gas-phase dissociation Ti(NHtBu)(OMe)3 → Ti(NHtBu)(OMe)2 + OCH3 | ωB97M-V//ωB97X-D3(BJ) (remark: not checked against measurements) | bond strength (BDE, 0 K) 3.91 eV
vacancy-compensated Er-doped Pca2₁ ZrO2, Er on 6.25% of cation sites and vacancies on 1.56% of O sites, (111) layer, +2% biaxial strain, one quasi-random Zr30Er2O63 structure, lowest polarization-inversion path found with no constraint on the path, 32 formula units | LDA (remark: not checked against measurements) | energy barrier to polarisation reversal, ΔEb 11.8 meV per formula unit
a shorted capacitor of tetragonal (P4mm) BaTiO3 (001) between Fe(001) electrodes, 16 cation planes thick, ending in TiO2 below and BaO above, bcc Fe strained to fit the film, abrupt single-domain model, polarized away from the top interface, at the interface that the polarization points away from | r²SCAN+rVV10 (remark: not checked against measurements) | areal density of O(film)–Fe(electrode) contacts 6.4 per nm² | minimum d(O–Fe) across the interface (film O, electrode Fe) 1.93 Å | mean interfacial bond length between film O and electrode Fe 1.93 Å | areal density of Ba(film)–Fe(electrode) contacts 31.8 per nm² | minimum d(Ba–Fe) across the interface (film Ba, electrode Fe) 2.79 Å | mean interfacial bond length between film Ba and electrode Fe 3.43 Å
(101) surface of α-cristobalite SiO2 with 4.9 Q³ silanols per nm², reaction Y-O-H* + LaCp3 → Y-O-La(C5H5)2* + CpH (next cycle's ligand exchange; following O-H* + YCp3 → O-Y(C5H5)2* + CpH and then O-Y(C5H5)2* + H2O → O-Y(C5H5)(OH)* + CpH and then O-Y(C5H5)(OH)* + H2O → O-Y(OH)2* + CpH; the grafted Y is bonded to three O and one OH of the surface), computational cell spanning 1.63 nm^2 | transition-state theory on rev-vdW-DF2//r²SCAN+rVV10 (remark: r2SCAN+rVV10 missed its lab check on barriers; a surface group had already gained or lost an atom, unlike in the equation; the products lie above the transition state; the starting fragment isn't quite the equation's) | lg(k/s⁻¹) for passage over the barrier from the adsorbed state at 100 °C -0.1 | lg(k/s⁻¹) for passage over the barrier from the adsorbed state at 200 °C 2.5 | lg(k/s⁻¹) for passage over the barrier from the adsorbed state at 300 °C 4.2 | lg(k/s⁻¹) for passage over the barrier from the adsorbed state at 400 °C 5.4
tin adatom on iron (100) | RPBE | adatom–Fe bond length (shortest) at the most stable site 2.70 Å | vertical distance above the outermost atom of the clean surface, at the minimum-energy site 1.65 Å | Bader charge in the ground-state adsorption site -0.14 e | absolute value of the Hirshfeld-projected spin moment on the adatom, most stable site 0.22 μ_B
wurtzite aluminum nitride (space group P63mc), Hf-Zr pair (Hf_Al–Zr_Al), charge +1, spin 1/2, about C1 symmetry, nucleus: N with 3 Al at 1.87 to 1.89 Å and 1 Zr at 2.10 Å, 2.1 Å from the atom with the most spin | DD-PBE0 on HSE06 geometries | isotropic ¹⁴N hfcc 8.54 MHz | dipolar hyperfine coupling T of ¹⁴N (A∥ = A_iso + 2T) 1.88 MHz | ¹⁴N quadrupole coupling constant e²qQ/h -0.99 MHz | spin-up minus spin-down electron count in the atom's Voronoi cell 0.037 electrons
tungsten (311) (space group Im-3m), unreconstructed (211) vicinal | PBEsol (remark: not checked against measurements) | γ_surf 4.05 J/m²; vs observed: W (Im-3m): mean surface energy = 2.8 J/m² (solid-vapor surface)
pristine Pt(111), C atom (in CH3In; bonded to 3 H and In) of reacted InMe3 (split into CH3In (on Pt) and 2 × CH3 (on Pt)), surface concentration Γ = 0.94 nm⁻² | PBEsol ΔSCF on r²SCAN+rVV10 geometries (remark: not checked against measurements; other products may be lower; a charge-transfer final state, so the main line may lie higher) | ΔBE(C 1s) vs. C bonded to 3 H and In in InMe3(g) (adsorbate-free surface work function added) 0.07 eV
Al(CH3CH(CH2)CH3)2(dmap) adsorbed on Al/Cu-terminated θ-CuAl2(101), dmap: 1-dimethylamino-2-propoxide | RPBE//rev-vdW-DF2 (remark: the same calculation in rev-vdW-DF2 missed its lab check) | Ead (negative = bound) 0.07 eV | formation energy w.r.t. Al(s) + CH4(g) + H2O(g) + NH3(g) + H2(g) 11.01 eV
amorphous In-Ga-Zn oxide (In:Ga:Zn = 3:1:2), Zn atom (bonded to 4 O; 3.48 Å from the defect) at an O vacancy with one H 3.6 Å away (charge -1; as H on metal; the missing O was bonded to 3 In and 1 Ga; the metals nearest to the vacant site are Zn at 1.5 Å, Ga at 1.6 Å, In at 2.5 Å, Zn at 2.8 Å and Zn at 3.5 Å) | r²SCAN (remark: such values missed their lab check; a learned potential made the glass; it may ionize in a larger cell; metals trap two of the electrons, and in HSE06 such forms are almost never as stable as charge +1) | C_Q(⁶⁷Zn) 17.1 MHz | EFG asymmetry parameter η 0.39
an NbOI2-type monolayer of NbOCl2, at +4% strain along the halogen-bridged axis with the other axis held, in a form with the cell's two metals shifted opposite ways, on the polar form's lattice | PBEsol (remark: not checked against measurements) | E − E_polar 5 meV per 8-atom cell
Si–N bond cleavage by HF together with H3O⁺ in the silicon nitride cluster model Si(NHSiH3)2(NH2)-NH2 in aqueous solution, 3 additional explicit water molecules, 1 M preassociated etchant, associative pathway | PBE0-D3(BJ)/SMD//B3LYP-D4 (remark: this method missed its lab check; rough, as its top isn't a saddle; ωB97M-V's Si-N barriers are far below those from measured etch rates) | Gibbs energy of activation at 25 °C taken as the largest increase from the reactants or any preceding minimum 38.9 kJ mol⁻¹ | lg(k/s⁻¹) per bond from Eyring theory at 25 °C and c(preassociated etchant) = 1 mol/L 6.0